Calculated properties

BiPO4 (I41/amd); r2SCAN; D_calc 6.43 g/cm^3; energy relative to competing phases 31 meV per atom; cohesion energy 4.90 eV atom⁻¹; vs experiment: BiPO4 (P21/m): density 6.323 g/cm³
Ca3Pd13Sb2 (No. 65); r2SCAN; D_calc 8.66 g/cm^3; energy relative to competing phases -2 meV per atom; total density of states (TDOS) at EF 0.47 per eV per atom
LiCl·H2O (No. 13); r2SCAN; D_calc 1.80 g/cm^3; energy relative to competing phases -18 meV per atom; cohesion energy 3.55 eV atom⁻¹; vs experiment: LiCl(H2O) (phase not stated): density 1.8 g/cm³
ThRuSi3 (No. 107); r2SCAN+rVV10; D_calc 7.89 g/cm^3; energy relative to competing phases -30 meV per atom; cohesion energy 6.28 eV atom⁻¹; total density of states (TDOS) at EF 0.32 per eV per atom
BaSnI (No. 164); vdW-DF-cx; D_calc 5.11 g/cm^3; energy relative to competing phases 82 meV per atom; total density of states (TDOS) at EF 0.04 per eV per atom
PbMn2O6 (No. 162); r2SCAN+U; D_calc 7.11 g/cm^3; energy relative to competing phases -31 meV per atom
CaGe (No. 63); r2SCAN; D_calc 3.80 g/cm^3; cohesion energy 3.74 eV atom⁻¹; total density of states (TDOS) at EF 0.338 per eV per atom
Cd2ZnS3 (No. 36); r2SCAN+rVV10; D_calc 4.66 g/cm^3; energy relative to competing phases 3 meV per atom; cohesion energy 3.11 eV atom⁻¹
CsMoO3(OH) (No. 14); r2SCAN; D_calc 3.80 g/cm^3; energy relative to competing phases 36 meV per atom; cohesion energy 4.82 eV atom⁻¹
NbRhP (No. 62); r2SCAN; D_calc 8.85 g/cm^3; energy relative to competing phases -60 meV per atom; cohesion energy 6.06 eV atom⁻¹; total density of states (TDOS) at EF 0.59 per eV per atom
MnFeP2 (No. 31); r2SCAN; D_calc 5.91 g/cm^3; energy relative to competing phases 42 meV per atom; cohesion energy 4.13 eV atom⁻¹; total density of states (TDOS) at EF 0.42 per eV per atom
AsF5 (No. 194); optB86b-vdW; D_calc 3.16 g/cm^3
HoAl3C3 (P63/mmc); r2SCAN; D_calc 5.40 g/cm^3; energy relative to competing phases -107 meV per atom
TlMgCl3 (No. 62); r2SCAN+rVV10; D_calc 4.59 g/cm^3; energy relative to competing phases -19 meV per atom; cohesion energy 3.47 eV atom⁻¹
CuZn3Te4 (No. 186); PBE; D_calc 5.62 g/cm^3; energy relative to competing phases 43 meV per atom; cohesion energy 2.39 eV atom⁻¹; total density of states (TDOS) at EF 0.42 per eV per atom
Ca2PCl (R-3m); r2SCAN+rVV10; D_calc 2.43 g/cm^3; energy relative to competing phases 17 meV per atom; cohesion energy 4.28 eV atom⁻¹
KVF6 (No. 166); r2SCAN; D_calc 2.98 g/cm^3; energy relative to competing phases -112 meV per atom; cohesion energy 4.44 eV atom⁻¹
LaCuBi2 (No. 139); r2SCAN; D_calc 9.57 g/cm^3; energy relative to competing phases 33 meV per atom; cohesion energy 3.72 eV atom⁻¹; total density of states (TDOS) at EF 0.27 per eV per atom
delafossite CuInO2 (R-3m); r2SCAN; D_calc 6.39 g/cm^3; energy relative to competing phases 21 meV per atom; cohesion energy 4.32 eV atom⁻¹
Y2HgS4 (Fd-3m); r2SCAN+rVV10; D_calc 4.76 g/cm^3; energy relative to competing phases 28 meV per atom; cohesion energy 4.88 eV atom⁻¹
TaOF3 (No. 63); r2SCAN+rVV10; D_calc 6.60 g/cm^3; energy relative to competing phases -45 meV per atom; cohesion energy 6.21 eV atom⁻¹
LiLaSn (No. 216); PBE; D_calc 5.43 g/cm^3; energy relative to competing phases 146 meV per atom; cohesion energy 3.54 eV atom⁻¹; total density of states (TDOS) at EF 0.14 per eV per atom
Zr2AlSb3 (No. 115); r2SCAN+rVV10; D_calc 7.08 g/cm^3; energy relative to competing phases -18 meV per atom; cohesion energy 4.69 eV atom⁻¹; total density of states (TDOS) at EF 0.33 per eV per atom
Pr3Pd6Ga2 (No. 42); r2SCAN; D_calc 8.91 g/cm^3; energy relative to competing phases 44 meV per atom; total density of states (TDOS) at EF 0.53 per eV per atom